Calculated properties

Q: What does transition-state theory on rev-vdW-DF2//r²SCAN+rVV10 give for H2O adsorbed on a full inhibitor layer of pivalic acid (bound by tBuCOOH + OH* → C5H9O2* + H2O; 3.3 per nm²) on amorphous HfO2 with 6.7 OH per nm² (1.19 nm² cell, gas at 10 Pa) (remark: r2SCAN+rVV10 missed its lab check on layers' densities and losses; includes a rearrangement of the surface; one patch of a glass that a learned potential made)?
A: The log10 of the equilibrium fractional coverage of the molecular (non-dissociated) precursor state at 250 °C, ignoring its reactions is -5.1.

Task: estimate the transition-state theory on optB88-vdW//r²SCAN+rVV10 result for H2 adsorbed on TiN(111) with the next layer's N sites all occupied by O, H on one in three O, and the product of MoF6 reacting at O-H* to give O-MoF5* and HF (0.93 nm² cell, gas at 10 Pa) (remark: not checked against measurements).
Answer: log10 of the equilibrium fractional coverage of the molecular (non-dissociated) precursor state at 250 °C, ignoring its reactions -6.9

Q: What does transition-state theory on optB88-vdW//r²SCAN+rVV10 give for MoO2Cl2 adsorbed on a full inhibitor layer of octylphosphonic acid (bound by OctPO3H2 + NH2* → PC8H18O3* + NH3; 4.3 per nm²), less one molecule per cell, on amorphous Si3N4 with 4.3 NH2 and 4.3 NH per nm² (1.16 nm² cell, gas at 10 Pa) (remark: not checked against measurements; one patch of a glass that a learned potential made; the reference layer relaxed to a lower form; the slab has a lower form; with estimated vibrations)?
A: The log10 of the equilibrium fractional coverage of the molecular (non-dissociated) precursor state at 400 °C, ignoring its reactions is -8.4.

Task: estimate the transition-state theory on rev-vdW-DF2//r²SCAN+rVV10 result for bis(ethylcyclopentadienyl)ruthenium adsorbed on a full inhibitor layer of (tert-butyl)(dimethylamino)dimethylsilane (bound by SiMe2(tBu)(NMe2) + H* → SiC6H15* + C2H7N; 2.1 per nm²) on amorphous SiO2 with 4.1 OH per nm² (1.45 nm² cell, gas at 10 Pa) (remark: not checked against measurements; one patch of a glass that a learned potential made; the slab has a lower form; with estimated vibrations).
Answer: log10 of the equilibrium fractional coverage of the molecular (non-dissociated) precursor state at 250 °C, ignoring its reactions -7.8

Q: What does transition-state theory on r²SCAN+rVV10 give for MoCl5 adsorbed on a full inhibitor layer of phenol (bound by phenol → C6H5O* + ½ H2; 2.7 per nm²), less one molecule per cell, on bare (110) face of tungsten (1.48 nm² cell, gas at 10 Pa) (remark: not checked against measurements; with estimated vibrations)?
A: The log10 of the equilibrium fractional coverage of the molecular (non-dissociated) precursor state at 400 °C, ignoring its reactions is 0.0.

Task: estimate the transition-state theory on optB88-vdW//r²SCAN+rVV10 result for (cyclopentadienyl)tris(dimethylamido)hafnium adsorbed on a full inhibitor layer of isopropanol (bound by iPrOH → C3H7O* + ½ H2; 3.4 per nm²), less one molecule per cell, on bare Cu(111) (1.48 nm² cell, gas at 10 Pa) (remark: not checked against measurements; with estimated vibrations).
Answer: log10 of the equilibrium fractional coverage of the molecular (non-dissociated) precursor state at 250 °C, ignoring its reactions -3.8

Q: What does transition-state theory on rev-vdW-DF2//r²SCAN+rVV10 give for HfCl4 adsorbed on a full inhibitor layer of benzenethiol (bound by PhSH → C6H5S* + ½ H2; 1.9 per nm²), less one molecule per cell, on bare Ru(0001) (1.57 nm² cell, gas at 10 Pa) (remark: not checked against measurements; with estimated vibrations)?
A: The log10 of the equilibrium fractional coverage of the molecular (non-dissociated) precursor state at 250 °C, ignoring its reactions is 0.0.

Q: What does transition-state theory on HSE06-D3(BJ)//r²SCAN+rVV10 give for MoCl5 adsorbed on a full inhibitor layer of octylphosphonic acid (bound by OctPO3H2 → OctPO3H2*; 4.5 per nm²), less one molecule per cell, on amorphous Al2O3 surface with an OH density of 7.2 nm⁻² (1.11 nm² cell, gas at 10 Pa) (remark: not checked against measurements; one patch of a glass that a learned potential made; the reference layer relaxed to a lower form; the slab has a lower form; with estimated vibrations)?
A: The log10 of the equilibrium fractional coverage of the molecular (non-dissociated) precursor state at 400 °C, ignoring its reactions is -5.2.